First-principles data

Y5ScNi2Zn4 (space group C2/m) / HSE06 (remark: doubtful: the cell and its end members may not have kept one structure) / energy of mixing from Sc3NiZn2 and Y3NiZn2 in the Cmmm structure: 14.64 meV/atom